DFT results

## Hg$_2$CdSeTe$_2$ (100) (Cmc2$_1$), slab thickness = 20.2 Å
HSE results
theoretical VBM–CBM gap: 1.07 eV

## CaMgF4 (C2/c), (001) surface, 7.8 Å film
HSE results
average nearest-neighbour interatomic distance: 2.018 Å
film thickness t from the outermost nuclear positions: 7.045 Å
shortest interatomic contact: 1.907 Å

## Pt2Ag3 (R-3m), (10-11) surface, 9.6 Å film
MS-PBEl results
remark: doubtful: it includes the strain energy of another functional's geometry
surface energy γ: 1.35 J/m2

## Pt$_{16}$Sn$_2$W$_9$ (Immm), close dopant pair
PET-OMAD-S (machine-learned potential) results
pairwise interaction energy ΔE$_{int}$ (positive = repulsive): -0.075 eV

## Ga$_6$NP$_3$As$_2$ (P1)
r²SCAN results
a-axis length: 3.803 Å
unit-cell parameter b: 6.596 Å
lattice parameter c: 10.03 Å

## Cu$_3$AgRu$_2$ (010) (Amm2), slab thickness = 7.5 Å
GGA-PBEsol results
density of electronic states g(E) within roughly 0.2 eV on either side of the Fermi level: 0.912 states/eV per atom

## nickel stannate (R-3)
r²SCAN results
mean atomic volume: 11.1 A^3/atom

## rhombohedral lanthanum cobalt manganite
SevenNet-0 (machine-learned potential) results
lowest zone-center optical phonon frequency (negative if imaginary): 49.39 cm-1

## Zr$_3$ScO (Pm-3m)
MS-PBEl results
mean atomic volume: 19.0 A^3/atom

## AgMn$_2$Hf$_3$ (110) (P4/mmm), slab thickness = 6.6 Å
GGA-PBEsol results
density of electronic states g(E) within roughly 0.2 eV on either side of the Fermi level: 1.084 states/eV per atom
spin polarization P close to the Fermi level: -38.72 %
maximum local spin moment: 1.895 μ_B

## Li$_2$NaCs$_2$Br$_5$ (C2/m)
PET-OMat-S+D3(BJ) (machine-learned potential) results
Debye characteristic temperature from elastic data: 157.9 K

## Al$_6$TiSc (P4/mmm), Cd substitutional on Al (Cd$_{Al}$) (next to 8 Al, 2 Sc and 2 Ti), 1-in-24 replacement
DFT-LDA results
remark: doubtful: it includes the strain energy of another functional's geometry
ΔE$_{sub}$: 0.34 eV

## VTe$_5$ (Cmcm)
HSE06+D3(BJ) results
remark: doubtful: it includes the strain energy of another functional's geometry
ΔH$_f$: -0.20 eV atom⁻¹

## InAlB$_8$P$_6$Sb$_4$ (Pm)
vdW-DF3-opt2 results
theoretical VBM–CBM gap: 0.18 eV

## AlPtY$_2$ (110) (P4/mmm), slab thickness = 7.5 Å
r²SCAN results
density of electronic states g(E) within roughly 0.2 eV on either side of the Fermi level: 0.757 states/eV per atom

## AuNiSb (F-43m), (110) surface, 10.6 Å film
HSE results
theoretical VBM–CBM gap: 0.00 eV